Relaxed structures from a DFT study of the etch step *ReO3 + *Cl → ReO3Cl(g) (the Re is an adatom, and takes Cl from the terrace) on Re(0001) with 1.0 Cl per nm² on its terrace

They can include metastable forms and reference structures, such as a clean host or a free molecule. Learned potentials proposed many of the starting structures, and made any amorphous part.

A slab (ClO3Re65), relaxed in r2SCAN+rVV10 with the first 32 atoms held:
69
Lattice="11.006 0 0 -5.503 9.5315 0 0 0 22.5" pbc="T T F"
Re 0 1.589 6
Re 2.752 1.589 6
Re 5.503 1.589 6
Re 8.255 1.589 6
Re -1.376 3.971 6
Re 1.376 3.971 6
Re 4.127 3.971 6
Re 6.879 3.971 6
Re -2.752 6.354 6
Re 0 6.354 6
Re 2.752 6.354 6
Re 5.503 6.354 6
Re -4.127 8.737 6
Re -1.376 8.737 6
Re 1.376 8.737 6
Re 4.127 8.737 6
Re 1.376 0.794 8.226
Re 4.127 0.794 8.226
Re 6.879 0.794 8.226
Re 9.63 0.794 8.226
Re 0 3.177 8.226
Re 2.752 3.177 8.226
Re 5.503 3.177 8.226
Re 8.255 3.177 8.226
Re -1.376 5.56 8.226
Re 1.376 5.56 8.226
Re 4.127 5.56 8.226
Re 6.879 5.56 8.226
Re -2.752 7.943 8.226
Re 0 7.943 8.226
Re 2.752 7.943 8.226
Re 5.503 7.943 8.226
Re -0.002 1.602 10.5
Re 2.751 1.603 10.499
Re 5.507 1.586 10.517
Re 8.251 1.588 10.527
Re -1.361 3.969 10.495
Re 4.115 3.965 10.499
Re 6.879 3.973 10.503
Re 0.009 6.343 10.494
Re 2.739 6.349 10.5
Re 5.505 6.357 10.512
Re -4.129 8.734 10.512
Re -1.377 8.736 10.503
Re 1.375 8.741 10.527
Re 4.122 8.74 10.499
Re 1.38 3.969 10.608
Re -2.763 6.361 10.554
Re 1.373 0.78 12.546
Re 4.139 5.569 12.547
Re 4.132 0.765 12.578
Re 6.864 0.803 12.628
Re 9.625 0.773 12.594
Re 5.531 3.187 12.578
Re 8.233 3.158 12.583
Re -1.363 5.553 12.56
Re 0.006 7.972 12.582
Re 2.767 7.958 12.594
Re 5.479 7.957 12.597
Re 6.835 5.53 12.663
Re -2.748 7.996 12.663
Re -0.099 3.133 12.753
Re 2.853 3.118 12.755
Re 1.364 5.668 12.753
Cl -2.732 6.343 14.543
Re 1.377 3.972 14.699
O -0.172 3.07 14.884
O 2.929 3.073 14.879
O 1.385 5.764 14.884

A slab (ClO3Re65), relaxed in r2SCAN+rVV10 with the first 32 atoms held:
69
Lattice="11.006 0 0 -5.503 9.5315 0 0 0 22.5" pbc="T T F"
Re 0 1.589 6
Re 2.752 1.589 6
Re 5.503 1.589 6
Re 8.255 1.589 6
Re -1.376 3.971 6
Re 1.376 3.971 6
Re 4.127 3.971 6
Re 6.879 3.971 6
Re -2.752 6.354 6
Re 0 6.354 6
Re 2.752 6.354 6
Re 5.503 6.354 6
Re -4.127 8.737 6
Re -1.376 8.737 6
Re 1.376 8.737 6
Re 4.127 8.737 6
Re 1.376 0.794 8.226
Re 4.127 0.794 8.226
Re 6.879 0.794 8.226
Re 9.63 0.794 8.226
Re 0 3.177 8.226
Re 2.752 3.177 8.226
Re 5.503 3.177 8.226
Re 8.255 3.177 8.226
Re -1.376 5.56 8.226
Re 1.376 5.56 8.226
Re 4.127 5.56 8.226
Re 6.879 5.56 8.226
Re -2.752 7.943 8.226
Re 0 7.943 8.226
Re 2.752 7.943 8.226
Re 5.503 7.943 8.226
Re 2.746 1.582 10.498
Re 5.501 1.605 10.507
Re 8.257 1.587 10.518
Re -1.374 3.972 10.511
Re 1.367 3.97 10.498
Re 6.877 3.968 10.513
Re 2.764 6.344 10.507
Re -2.75 6.355 10.504
Re -0.002 6.359 10.514
Re 5.499 6.355 10.513
Re -4.126 8.739 10.511
Re -1.373 8.733 10.514
Re 1.373 8.736 10.502
Re 4.127 8.741 10.518
Re -0.005 1.586 10.573
Re 4.128 3.972 10.619
Re 1.419 0.774 12.65
Re 4.109 0.786 12.567
Re 6.887 0.778 12.578
Re 0.004 3.225 12.65
Re 8.256 3.19 12.588
Re 1.359 5.548 12.567
Re -1.373 5.554 12.601
Re 6.899 5.572 12.582
Re -2.755 7.949 12.601
Re 0.002 7.944 12.615
Re 5.515 7.937 12.588
Re 2.741 7.958 12.577
Re 9.579 0.765 12.652
Re 5.564 3.138 12.721
Re 2.736 3.168 12.692
Re 4.124 5.632 12.721
Cl -0.015 1.58 14.532
O 5.465 3.048 14.824
O 3.997 5.591 14.823
Re 3.834 3.802 14.876
O 2.781 3.194 16.076

A slab (ClO3Re65), relaxed in r2SCAN+rVV10 with the first 32 atoms held:
69
Lattice="11.006 0 0 -5.503 9.5315 0 0 0 22.5" pbc="T T F"
Re 0 1.589 6
Re 2.752 1.589 6
Re 5.503 1.589 6
Re 8.255 1.589 6
Re -1.376 3.971 6
Re 1.376 3.971 6
Re 4.127 3.971 6
Re 6.879 3.971 6
Re -2.752 6.354 6
Re 0 6.354 6
Re 2.752 6.354 6
Re 5.503 6.354 6
Re -4.127 8.737 6
Re -1.376 8.737 6
Re 1.376 8.737 6
Re 4.127 8.737 6
Re 1.376 0.794 8.226
Re 4.127 0.794 8.226
Re 6.879 0.794 8.226
Re 9.63 0.794 8.226
Re 0 3.177 8.226
Re 2.752 3.177 8.226
Re 5.503 3.177 8.226
Re 8.255 3.177 8.226
Re -1.376 5.56 8.226
Re 1.376 5.56 8.226
Re 4.127 5.56 8.226
Re 6.879 5.56 8.226
Re -2.752 7.943 8.226
Re 0 7.943 8.226
Re 2.752 7.943 8.226
Re 5.503 7.943 8.226
Re 2.75 1.598 10.51
Re 5.5 1.605 10.493
Re 8.258 1.585 10.52
Re -1.373 3.968 10.5
Re 1.384 3.965 10.51
Re 6.871 3.967 10.509
Re 2.764 6.344 10.493
Re 5.495 6.35 10.51
Re -2.749 6.356 10.504
Re -0.002 6.358 10.509
Re -4.129 8.741 10.5
Re -1.374 8.733 10.509
Re 1.374 8.736 10.495
Re 4.126 8.742 10.52
Re -0.002 1.588 10.57
Re 4.13 3.973 10.609
Re 1.412 0.756 12.632
Re 4.125 0.785 12.556
Re 6.888 0.768 12.575
Re -0.015 3.227 12.632
Re 8.265 3.194 12.578
Re -1.37 5.555 12.595
Re 1.366 5.564 12.556
Re 6.906 5.575 12.566
Re 0 7.943 12.612
Re 5.523 7.944 12.578
Re -2.753 7.951 12.595
Re 2.734 7.964 12.575
Re 9.573 0.761 12.662
Re 2.688 3.141 12.751
Re 5.6 3.109 12.755
Re 4.117 5.678 12.755
Cl -0.025 1.574 14.527
Re 4.17 3.997 14.705
O 2.621 3.103 14.89
O 5.715 3.091 14.892
O 4.159 5.788 14.891

A slab (ClO3Re65), relaxed in r2SCAN+rVV10 with the first 32 atoms held:
69
Lattice="11.006 0 0 -5.503 9.5315 0 0 0 22.5" pbc="T T F"
Re 0 1.589 6
Re 2.752 1.589 6
Re 5.503 1.589 6
Re 8.255 1.589 6
Re -1.376 3.971 6
Re 1.376 3.971 6
Re 4.127 3.971 6
Re 6.879 3.971 6
Re -2.752 6.354 6
Re 0 6.354 6
Re 2.752 6.354 6
Re 5.503 6.354 6
Re -4.127 8.737 6
Re -1.376 8.737 6
Re 1.376 8.737 6
Re 4.127 8.737 6
Re 1.376 0.794 8.226
Re 4.127 0.794 8.226
Re 6.879 0.794 8.226
Re 9.63 0.794 8.226
Re 0 3.177 8.226
Re 2.752 3.177 8.226
Re 5.503 3.177 8.226
Re 8.255 3.177 8.226
Re -1.376 5.56 8.226
Re 1.376 5.56 8.226
Re 4.127 5.56 8.226
Re 6.879 5.56 8.226
Re -2.752 7.943 8.226
Re 0 7.943 8.226
Re 2.752 7.943 8.226
Re 5.503 7.943 8.226
Re -0.007 1.601 10.537
Re 2.74 1.598 10.45
Re 5.507 1.59 10.498
Re 8.253 1.598 10.515
Re 1.35 3.944 10.539
Re -1.354 3.964 10.536
Re 6.878 3.977 10.496
Re -2.758 6.35 10.501
Re -0.023 6.382 10.453
Re 2.803 6.352 10.536
Re 5.498 6.364 10.538
Re -4.135 8.736 10.495
Re -1.389 8.741 10.501
Re 1.382 8.736 10.53
Re 4.135 8.754 10.497
Re 4.125 3.99 10.559
Re 1.4 5.616 12.514
Re 4.162 0.735 12.556
Re 1.345 0.782 12.564
Re 6.898 0.825 12.593
Re 9.648 0.826 12.603
Re 5.553 3.19 12.582
Re 8.273 3.189 12.609
Re -1.411 5.556 12.558
Re 6.846 5.557 12.602
Re -2.773 7.923 12.6
Re 0.008 7.898 12.628
Re 2.74 7.971 12.627
Re 5.468 7.965 12.601
Re 2.881 2.995 12.668
Re -0.015 3.251 12.953
Re 4.168 5.548 12.959
Re 2.175 4.371 14.626
O 3.032 2.771 14.693
Cl 1.302 7.238 14.662
O 0.385 3.873 14.849
O 3.643 5.501 14.892

A slab (ClO3Re65), relaxed in r2SCAN+rVV10 with the first 32 atoms held:
69
Lattice="11.006 0 0 -5.503 9.5315 0 0 0 22.5" pbc="T T F"
Re 0 1.589 6
Re 2.752 1.589 6
Re 5.503 1.589 6
Re 8.255 1.589 6
Re -1.376 3.971 6
Re 1.376 3.971 6
Re 4.127 3.971 6
Re 6.879 3.971 6
Re -2.752 6.354 6
Re 0 6.354 6
Re 2.752 6.354 6
Re 5.503 6.354 6
Re -4.127 8.737 6
Re -1.376 8.737 6
Re 1.376 8.737 6
Re 4.127 8.737 6
Re 1.376 0.794 8.226
Re 4.127 0.794 8.226
Re 6.879 0.794 8.226
Re 9.63 0.794 8.226
Re 0 3.177 8.226
Re 2.752 3.177 8.226
Re 5.503 3.177 8.226
Re 8.255 3.177 8.226
Re -1.376 5.56 8.226
Re 1.376 5.56 8.226
Re 4.127 5.56 8.226
Re 6.879 5.56 8.226
Re -2.752 7.943 8.226
Re 0 7.943 8.226
Re 2.752 7.943 8.226
Re 5.503 7.943 8.226
Re 0 1.598 10.531
Re 2.747 1.569 10.453
Re 5.501 1.59 10.519
Re 8.262 1.593 10.501
Re 4.136 3.981 10.532
Re 6.883 3.971 10.508
Re -2.753 6.355 10.521
Re -0.024 6.361 10.455
Re 2.761 6.357 10.544
Re 5.514 6.361 10.5
Re -4.134 8.735 10.514
Re -1.38 8.739 10.511
Re 1.381 8.736 10.515
Re 4.126 8.742 10.521
Re -1.369 3.972 10.579
Re 1.378 3.975 10.583
Re 1.371 0.796 12.59
Re 4.157 0.755 12.6
Re 6.891 0.795 12.586
Re 9.638 0.773 12.592
Re 2.773 3.023 12.633
Re 5.535 3.164 12.632
Re 8.189 3.15 12.629
Re -1.38 5.605 12.643
Re 6.876 5.589 12.581
Re -2.761 7.938 12.609
Re -0.02 7.982 12.587
Re 2.743 7.979 12.648
Re 5.531 7.963 12.602
Re 4.196 5.603 12.659
Re 1.266 5.661 12.652
Re 0.066 3.154 12.758
O 4.105 4.018 13.997
O 2.788 6.289 14.02
Cl -1.516 3.951 14.525
Re 2.077 4.349 14.618
O 1.17 3.801 15.938

A slab (ClO3Re65), relaxed in r2SCAN+rVV10 with the first 32 atoms held:
69
Lattice="11.006 0 0 -5.503 9.5315 0 0 0 22.5" pbc="T T F"
Re 0 1.589 6
Re 2.752 1.589 6
Re 5.503 1.589 6
Re 8.255 1.589 6
Re -1.376 3.971 6
Re 1.376 3.971 6
Re 4.127 3.971 6
Re 6.879 3.971 6
Re -2.752 6.354 6
Re 0 6.354 6
Re 2.752 6.354 6
Re 5.503 6.354 6
Re -4.127 8.737 6
Re -1.376 8.737 6
Re 1.376 8.737 6
Re 4.127 8.737 6
Re 1.376 0.794 8.226
Re 4.127 0.794 8.226
Re 6.879 0.794 8.226
Re 9.63 0.794 8.226
Re 0 3.177 8.226
Re 2.752 3.177 8.226
Re 5.503 3.177 8.226
Re 8.255 3.177 8.226
Re -1.376 5.56 8.226
Re 1.376 5.56 8.226
Re 4.127 5.56 8.226
Re 6.879 5.56 8.226
Re -2.752 7.943 8.226
Re 0 7.943 8.226
Re 2.752 7.943 8.226
Re 5.503 7.943 8.226
Re 0.004 1.586 10.514
Re 2.744 1.577 10.455
Re 5.505 1.589 10.512
Re 8.255 1.591 10.51
Re -1.362 3.964 10.534
Re 4.122 3.996 10.545
Re 6.893 3.969 10.498
Re -2.755 6.351 10.509
Re 0 6.365 10.48
Re 2.76 6.358 10.541
Re 5.493 6.357 10.543
Re -4.132 8.733 10.51
Re -1.38 8.736 10.511
Re 1.379 8.74 10.513
Re 4.131 8.742 10.511
Re 1.374 3.954 10.572
Re 1.364 0.813 12.594
Re 4.144 0.784 12.599
Re 6.904 0.779 12.604
Re 9.647 0.804 12.59
Re 5.542 3.153 12.574
Re 8.273 3.171 12.596
Re 6.88 5.549 12.593
Re -1.403 5.589 12.572
Re 1.239 5.581 12.629
Re -2.767 7.947 12.615
Re -0.036 7.978 12.579
Re 2.739 7.975 12.641
Re 5.518 7.984 12.598
Re 2.843 3.064 12.66
Re -0.008 3.216 12.762
Re 4.217 5.536 12.767
O 2.642 6.36 13.911
O 0.619 4.54 14.397
Re 2.47 4.195 14.775
Cl 4.664 5.001 15.295
O 2.414 2.946 15.912
